{"formula": "Hf6PtAl2", "sg": "P-62m, hexagonal", "xc": "r²SCAN", "frequency of the lowest Γ-point optical mode (negative values denote imaginary frequencies) [1/cm]": 85.84}
{"formula": "Ca2RhNiZn", "sg": "Imm2", "case": "at 3 GPa", "xc": "r²SCAN", "theoretical band-gap energy [eV]": 0.0}